Calculations on Hf2Ga3 in Fdd2 with GGA-PBE yield a formation energy of -0.5 eV per atom.